Calculated properties

[HSE06+D3(BJ)] NbS₃TeTi in P3m1: formation energy = -1.17 eV per atom
[DFT-LDA] CdKO₂Rb in I4mm: formation energy = -1.36 eV per atom
[MACE-MPA-0 (machine-learned potential)] AlOPSeTe₂ in P1: formation energy = -0.72 eV per atom
[HSE06 hybrid DFT] TaWMoAs3 in R3 (remark: doubtful: it includes the strain energy of another functional's geometry): formation energy = -0.29 eV per atom
[r2SCAN meta-GGA] AsB₄N₂P in Pm: formation energy = -0.17 eV per atom
[DFT (PBEsol)] Ag2BaGeCl6 in R3: formation energy = -1.18 eV per atom
[HSE06 hybrid DFT] NY in P6₃/mmc (remark: doubtful: it includes the strain energy of another functional's geometry): formation energy = -1.80 eV per atom [expt.: NY (cubic, Fm-3m): formation enthalpy = -299.2 kJ/mol (298 K)]
[SCAN] N₂PTl in Fd-3m (remark: doubtful: it includes the strain energy of another functional's geometry): formation energy = -0.12 eV per atom
[vdW-DF2] Ga₄Se₇Sr in C2/c: formation energy = -0.80 eV per atom
[r²SCAN+rVV10] Ag2CdPbSe2Te2 in Fmm2: formation energy = -0.22 eV per atom
[DFT (PBEsol)] TaNiRhZn in I-4m2: formation energy = -0.41 eV per atom
[PET-OMat-S (machine-learned potential)] Mo₂Si₈TiW in Pmmm: formation energy = -0.43 eV per atom